DFT results

Crystal & Space group & System & Theory & Remark & Result \\
\hline
gaseous AgH⁻ & - & doublet, anion of: silver monohydride & ωB97X-D3(BJ) & - & zero-point energy E$_{ZP}$ 0.088 eV; harmonic vibrational frequency 1418 cm^-1 \\
gas-phase dissociation Zr(vinyl)4⁺ (rearranged) → Zr(vinyl)3⁺ (rearranged) + C2H3 & - & - & ωB97M-V//ωB97X-D3(BJ) & not checked against measurements & energy of dissociation at 0 K 3.70 eV \\
the gas-phase dissociative electron attachment e⁻ + (SiH2O)3 → H5O3Si3 (SMILES O1[SiH]O[SiH2]O[SiH2]1) + H⁻ & - & parent molecule: cyclotrisiloxane & r²SCAN-D4//ωB97X-D3(BJ) & not checked against measurements & thermochemical threshold at 0 K 3.13 eV \\
thermal ALD of Ir on Ir(111) from IrCl(CO)3, then HCHO & - & doses: 10 Pa for 2 s then 100 Pa for 10 s, with 5 s purges & a mean-field microkinetic model on optB88-vdW//rev-vdW-DF2 (worse than guessing on published processes) & this model missed its lab check; the model has no sink for the precursor's carbon, so any that stays limits growth & minimum temperature of the ALD window, scanned from 50 to 400 °C 150 °C \\
short-circuited VN(111)/HfO$_2$(001)/VN(111) capacitor with a polar Pca2_1 film and V-terminated electrodes & - & t$_{FE}$ = 8 cation layers, B1-VN strained to the FE lattice, abrupt monodomain model, P vs. cubic fluorite & PBEsol with a finer k-mesh on r²SCAN+rVV10 geometries & the same calculation in r2SCAN+rVV10 missed its lab check; includes any change in the interface's bonding & change in the interfacial barrier E$_C$ − E$_F$ on ferroelectric switching (P away from minus toward the electrode) -0.31 eV \\
gas-phase dissociative attachment (e + Hf(GeH$_3$)Cl$_3$ → GeH$_3$⁻ + HfCl$_3$) & - & - & r²SCAN-D4//ωB97X-D3(BJ) & not checked against measurements & thermochemical threshold at 0 K 0.97 eV \\
the reaction SiCl2N(CH3)2* → SiClN(CH3)2* + Cl* on Si/Ti-terminated C54-TiSi2(131) (axes a < b < c) & - & - & harmonic transition-state theory on r²SCAN+rVV10//rev-vdW-DF2 & the same calculation in rev-vdW-DF2 missed its lab check on barriers; a reactant or product has no intact minimum & log10 of the forward rate constant in s⁻¹ at 200 °C 12.2; log10 of the forward rate constant in s⁻¹ at 300 °C 12.3; log10 of the forward rate constant in s⁻¹ at 400 °C 12.3 \\
zinc-blende BP & F$\bar{4}$3m, #216 & O$_\text{i}$, charge q = 0, n$_{def}$ = 1×10²⁰ cm⁻³ & HSE06 (partly with r²SCAN force constants) + T-matrix and Boltzmann transport & the same calculation in r2SCAN missed its lab check; from a small supercell, whose images affect the defect strongly & lattice thermal conductivity at 300 K with defect scattering from force-constant changes only (defect mass neglected) 337 W/(m K) \\
gas-phase dissociation SiMe2(OSiH3)⁻ → SiMe(OSiH3)⁻ + CH3 & - & - & ωB97M-V//ωB97X-D3(BJ) & not checked against measurements & energy of dissociation at 0 K 3.19 eV \\
(Ga2Al)≡N• dangling bond near the Si$_3$N$_4$/polar Al$_{0.25}$Ga$_{0.75}$N interfaces & - & 0.9 Å into the Al0.25Ga0.75N from interface 2, the N face, (000-1), of Al0.25Ga0.75N against Si3N4, total charge 0, reaction: N• + H2 → N-H + H & r²SCAN & one path at one site in one model; the released atom ends up bonded, not free; not checked against measurements & initial-state energy, E$_{IS}$, with the lone neutral dangling bond and H$_2$ in the gas phase as the energy zero 0.11 eV; apparent activation energy relative to the separated neutral dangling bond and gas-phase H$_2$ 0.36 eV; ΔE$_{FS}$ vs. DB⁰ + H$_2$(g) -0.47 eV; reaction energy at infinite separation of reactants and products -0.14 eV \\
gaseous Cr(CO)3 & - & name: tricarbonylchromium & ωB97M-V without VV10//ωB97X-D3(BJ) & a ground state's spin is unsure & dipole moment 1.07 D \\
clean Cu(111) & - & MoCl5 adsorbed on a full inhibitor layer of butylphosphonic acid (bound by BuPO3H2 → PC4H10O3* + ½ H2; 5.4 per nm²), less one molecule per cell,, surface cell area 1.48 nm², p = 10 Pa & transition-state theory on optB88-vdW//r²SCAN+rVV10 & not checked against measurements; each molecule is taken to wait as the bound ion; the adsorbed precursor is ionized, so this holds only at about one per cell; the reference layer relaxed to a lower form; with estimated vibrations & log10 of the equilibrium fractional coverage of the molecular (non-dissociated) precursor state at 400 °C, ignoring its reactions -4.8 \\
a-InGaZnO$_4$ (cooling rate 270 K/ps) & - & Zn atom (bonded to 3 O; to 4 O without the defect; 2.54 Å from the defect) at interstitial H (charge -1; as a hydroxyl; nearest metals Ga at 2.4 Å, In at 2.5 Å, Zn at 2.5 Å, In at 2.8 Å and In at 2.8 Å) & r²SCAN & such values missed their lab check; a learned potential made the glass; metals trap two of the electrons, and in HSE06 such forms are almost never as stable as charge +1; includes a lasting rearrangement of the glass & ⁶⁷Zn quadrupolar coupling constant C_Q 11.5 MHz; EFG asymmetry parameter η 0.87 \\
asymmetric 40° grain boundary (8 -5 2)/(1 -3 1) in L10 TiAl & - & - & LAK + Landauer transport & the same calculation in r2SCAN missed its lab check on pure metals' clean boundaries; a form of nearly equal energy has another resistance; without spin, though a magnetic state lies lower & RA 1.79 fΩ m²; mean electron reflectivity seen from the (8 $\bar{5}$ 2) grain 59.8 %; mean electron reflectivity seen from the (1 $\bar{3}$ 1) grain 60.1 %; ballistic Landauer conductance per unit area 0.3359 ×10¹⁵ S/m² \\
adsorbed AlH$_2$I on Al-terminated Al$_3$Ti(110) & - & - & detailed balance with unit sticking on optB88-vdW//rev-vdW-DF2 & the same calculation in rev-vdW-DF2 missed its lab check on binding energies & log10 of the desorption rate constant in s⁻¹ at 200 °C -3.1; log10 of the desorption rate constant in s⁻¹ at 300 °C 0.4; log10 of the desorption rate constant in s⁻¹ at 400 °C 2.9 \\
Ni2Al3 & P-3m1 & Co on Al's site, the 1a Al site & RPBE + defect scattering theory & not checked against measurements; the functionals differ widely & Δρ$_0$,avg/c in the dilute limit 15.3 μΩ cm per at.% \\
MgO & Fm-3m & Hf on Mg's site, in its lowest form at each charge & r²SCAN & the supercell may bias an open shell's anisotropy; not checked against measurements & biaxial strain coefficient of the defect formation energy ((001) plane, tensile positive), lowest value over all orientations, charge state 0 -156 meV/%; maximum dE_f/dε over defect orientations for biaxial tensile strain in the (001) plane, charge state 0 -141 meV/%; minimum ∂E$_{form}$/∂ε over orientations, uniaxial tension along [110] with lateral relaxation, charge state 0 -120 meV/%; strain derivative of the defect formation energy for uniaxial stress along [110] (tensile strain positive), charge state 0, maximum over defect orientations -29 meV/% \\
MgAl$_2$O$_4$ spinel & - & Na$_\text{Al}$ & r²SCAN & - & unpaired-spin count for q = -1 1; unpaired-spin count for q = -2 0.0 \\
Ru$_5$Si$_3$ & Pbam, #55 & at the r2SCAN equilibrium geometry, lattice constants ordered c < a < b & LAK + Boltzmann transport with a constant relaxation time & the same calculation in r2SCAN missed its lab check on Hall coefficients for a constant mean free path; the mean Hall coefficient's sign depends on the scattering that is assumed; so anisotropic that a polycrystal's value can lie far from the mean & ordinary R$_H$ (B ∥ a, B → 0, 295 K) -0.501 ×10⁻¹⁰ m³/C; ordinary low-field Hall coefficient R$_H$ for B ∥ b at 295 K (negative for electrons) 0.588 ×10⁻¹⁰ m³/C; weak-field ordinary Hall constant at 295 K for a c-axis field (positive if hole-like) -3.03 ×10⁻¹⁰ m³/C; direction-averaged initial slope dρ_H/dB of the ordinary Hall resistivity at 295 K (negative if electron-like) -0.979 ×10⁻¹⁰ m³/C \\
cubic GaP & - & V$_\text{P}$, charge +2, spin 1/2, about C3v symmetry, nucleus: Ga with 3 P at 2.31 Å, with the most spin, mean of 3 alike & r²SCAN on HSE06 geometries & this charge is never the stable one & site spin magnetisation (Voronoi-cell integration) 0.173 electrons \\
clean Pt(111) & - & ordered monolayer of the thiol C12H26S (R-SH → RS* + ½ H2, R = dodecyl), molecules packed at 3.75 per nm², 1 to a cell & r²SCAN+rVV10 on rev-vdW-DF2 geometries & not checked against measurements & reaction energy per molecule relative to the uncoated surface and gas-phase molecules (negative = favorable) -2.75 eV; substrate workfunction (WF) before SAM deposition 5.83 eV \\
HF on (111)-oriented diamond with a single hydrogen atom bonded to every surface carbon & - & molecularly adsorbed at 1.14 per nm² & r²SCAN+rVV10 & - & surface preparation energy (distortion to the adsorption geometry) 0.00 eV; molecular deformation energy on adsorption 0.01 eV; interaction energy of the strained adsorbate and surface in the distortion/interaction analysis -0.14 eV; nonlocal dispersion component of E$_{ads}$ -0.06 eV; ΔZPE of adsorption 0.01 eV; maximum adsorbate vibrational wavenumber (harmonic approximation) 3970 cm^-1 \\
amorphous SiO$_2$ with a surface OH density of 4.1 nm⁻² & - & band of the O-H stretch of hydrogen-bonded OH bonded to Si (one mode per cell) at the reacting site after the step O-H* + SiPh(OMe)3 → O-SiPh(OMe)2* + MeOH, cell area 1.5 nm² & PBEsol & not checked against measurements; one small patch, and a learned potential made the glass; the product may have lower forms; rough, from few k-points & infrared intensity per cell, sum of the two in-plane polarizations 1200 km/mol \\
amorphous TiO2 with 4.1 OH per nm² & - & reaction RuCpEt(CO)2 → Ru(C5H5)Et(CO)* + CO (RuCpEt(CO)2 = dicarbonyl(cyclopentadienyl)(ethyl)ruthenium), 1.46 nm² cell, gas at 10 Pa & transition-state theory on HSE06-D3(BJ)//r²SCAN+rVV10 & r2SCAN+rVV10 missed its lab check on sticking probabilities; one patch of a glass that a learned potential made; with estimated vibrations & common logarithm of the net per-site reaction rate in s⁻¹ at 150 °C, competition from other reactions ignored -14.4; common logarithm of the net per-site reaction rate in s⁻¹ at 250 °C, competition from other reactions ignored -12.0; common logarithm of the net per-site reaction rate in s⁻¹ at 350 °C, competition from other reactions ignored -10.3; common logarithm of the net per-site reaction rate in s⁻¹ at 450 °C, competition from other reactions ignored -9.0 \\